First-principles data

| Formula | Case | Theory | Remark | Coverage-dependent reaction energy per added molecule (0 to 0.7 molecules per nm²) [eV] | Coverage-dependent reaction energy per added molecule (0.7 to 1.4 molecules per nm²) [eV] | Coverage-dependent reaction energy per added molecule (1.4 to 2.1 molecules per nm²) [eV] | Coverage-dependent reaction energy per added molecule (2.1 to 2.8 molecules per nm²) [eV] | Coverage-dependent reaction energy per added molecule (2.8 to 3.4 molecules per nm²) [eV] | Coverage-dependent reaction energy per added molecule (3.4 to 4.1 molecules per nm²) [eV] |
|---|---|---|---|---|---|---|---|---|---|
| methylated amorphous SiO2 (a model of SiOCH), with 2.8 Si-CH3 and 1.4 OH per nm² | inhibitor layer of FC6H4NH2 (bound by FC6H4NH2 → C6H5NF* + H*, opening a bond of the surface), 1.45 nm² cell | ωB97M-V//r²SCAN+rVV10 | r2SCAN+rVV10 missed its lab check on layers' densities and losses; one patch of a glass that a learned potential made; the slab may have a lower form; this layer may not form | -0.95 | -0.80 | -0.25 | -0.46 | -0.37 | -0.10 |